Compound & Case & Theory & Remark & Result \\
\hline
NS → N + S (gas phase) & - & CCSD(T)//ωB97X-D3(BJ) & not checked against measurements & bond dissociation energy at 0 K 4.71 eV \\
the gas-phase dissociative electron attachment e⁻ + ZrCl2(NEtMe) → ZrCl(NEtMe) + Cl⁻ & - & B2GP-PLYP-D3(BJ)//ωB97X-D3(BJ) & not checked against measurements; a ground state's spin is unsure & thermochemical threshold energy at 0 K 1.95 eV \\
a-InGaZnO4 at a low density of 5.53 g/cm³ & O atom (bonded to 1 In, 2 Ga and 1 Zn; 2.29 Å from the defect) at interstitial H (charge -1; as a hydroxyl; nearest metals Zn at 2.5 Å, Ga at 2.6 Å, In at 2.7 Å, Zn at 2.8 Å and Ga at 3.0 Å) & r2SCAN meta-GGA & not checked against measurements; a learned potential made the glass; the structure isn't a minimum in HSE06; metals trap two of the electrons, and in HSE06 such forms are almost never as stable as charge +1; includes a lasting rearrangement of the glass; without the cell's charged background, about 0.2 eV higher per unit of positive charge; with the core hole its sign may differ & initial-state O 1s binding-energy shift (relative to its element's mean in the defect-free film) 0.79 eV; initial-state O 1s binding-energy shift (relative to the same atom without the defect) 0.04 eV \\
clean (110) surface of tungsten & H2O adsorbed on a full inhibitor layer of methanesulfonic acid (bound by MeSO3H → CH3SO3* + ½ H2; 6.1 per nm²), lateral cell area 1.48 nm², under 10 Pa of gas & transition-state theory on optB88-vdW//r²SCAN+rVV10 & r2SCAN+rVV10 missed its lab check on layers' densities and losses; includes a rearrangement of the surface & log10 of the equilibrium fractional coverage by the intact molecule, ignoring reactions (250 °C) -0.1 \\